Simulation summary

## ScV2Ga4 (#139)
DFT (r2SCAN) results
largest phonon frequency in the Brillouin zone: 299 cm-1
phonon band centre: 187 cm-1
Debye characteristic temperature from the first moment of the phonon spectrum: 360 K
largest phonon band gap: 0 cm-1
vibrational energy at 0 K: 34.9 meV/atom
specific heat at constant volume at 298 K: 0.381 kJ/(kg K)

## Bi4Ru2O11 (#2)
DFT (r2SCAN) results
largest phonon frequency in the Brillouin zone: 775 cm-1
phonon band centre: 301 cm-1
Debye characteristic temperature from the first moment of the phonon spectrum: 577 K
largest phonon band gap: 25 cm-1
vibrational energy at 0 K: 55.9 meV/atom
specific heat at constant volume at 298 K: 0.285 kJ/(kg K)

## Rb2Ba3Cu2Sb2S10 (C2/m)
r2SCAN+rVV10 results
largest phonon frequency in the Brillouin zone: 419 cm-1
phonon band centre: 157 cm-1
Debye characteristic temperature from the first moment of the phonon spectrum: 302 K
largest phonon band gap: 53 cm-1
vibrational energy at 0 K: 29.2 meV/atom
specific heat at constant volume at 298 K: 0.349 kJ/(kg K)

## ThMn12-type TiBe12
DFT (r2SCAN) results
largest phonon frequency in the Brillouin zone: 872 cm-1
phonon band centre: 497 cm-1
Debye characteristic temperature from the first moment of the phonon spectrum: 953 K
largest phonon band gap: 0 cm-1
vibrational energy at 0 K: 92.4 meV/atom
specific heat at constant volume at 298 K: 1.31 kJ/(kg K)

## Li2Ni3AsO8 (#148)
r2SCAN+U results
largest phonon frequency in the Brillouin zone: 680 cm-1
highest LO phonon frequency at Γ: 676 cm-1
phonon band centre: 430 cm-1
Debye characteristic temperature from the first moment of the phonon spectrum: 825 K
largest phonon band gap: 0 cm-1
vibrational energy at 0 K: 79.9 meV/atom

## La2CrSbO7 (#74)
r2SCAN+U results
largest phonon frequency in the Brillouin zone: 726 cm-1
phonon band centre: 339 cm-1
Debye characteristic temperature from the first moment of the phonon spectrum: 651 K
largest phonon band gap: 0 cm-1
vibrational energy at 0 K: 63.1 meV/atom
specific heat at constant volume at 298 K: 0.382 kJ/(kg K)

## beta-NiUO4
r2SCAN+U results
largest phonon frequency in the Brillouin zone: 767 cm-1
highest LO phonon frequency at Γ: 758 cm-1
phonon band centre: 322 cm-1
Debye characteristic temperature from the first moment of the phonon spectrum: 619 K
largest phonon band gap: 0 cm-1
vibrational energy at 0 K: 60.0 meV/atom

## Ga5P3Se3 (Pmm2)
DFT (r2SCAN) results
largest phonon frequency in the Brillouin zone: 393 cm-1
highest LO phonon frequency at Γ: 393 cm-1
phonon band centre: 209 cm-1
Debye characteristic temperature from the first moment of the phonon spectrum: 401 K
largest phonon band gap: 40 cm-1
vibrational energy at 0 K: 38.9 meV/atom

## C8H12S2 (#64)
r2SCAN+rVV10 results
largest phonon frequency in the Brillouin zone: 3160 cm-1
phonon band centre: 1215 cm-1
Debye characteristic temperature from the first moment of the phonon spectrum: 2331 K
largest phonon band gap: 1327 cm-1
vibrational energy at 0 K: 226.0 meV/atom
specific heat at constant volume at 298 K: 1.11 kJ/(kg K)

## Ga2MoO6 (#136)
DFT (r2SCAN) results
largest phonon frequency in the Brillouin zone: 842 cm-1
phonon band centre: 381 cm-1
Debye characteristic temperature from the first moment of the phonon spectrum: 730 K
largest phonon band gap: 22 cm-1
vibrational energy at 0 K: 70.8 meV/atom
specific heat at constant volume at 298 K: 0.504 kJ/(kg K)

## NaMnSi2O6 pyroxene
r2SCAN+U results
largest phonon frequency in the Brillouin zone: 1127 cm-1
highest LO phonon frequency at Γ: 1127 cm-1
phonon band centre: 472 cm-1
Debye characteristic temperature from the first moment of the phonon spectrum: 905 K
largest phonon band gap: 95 cm-1
vibrational energy at 0 K: 87.7 meV/atom

## Cu2C3S3 (#2)
DFT (r2SCAN) results
largest phonon frequency in the Brillouin zone: 1500 cm-1
phonon band centre: 461 cm-1
Debye characteristic temperature from the first moment of the phonon spectrum: 884 K
largest phonon band gap: 219 cm-1
vibrational energy at 0 K: 85.7 meV/atom
specific heat at constant volume at 298 K: 0.534 kJ/(kg K)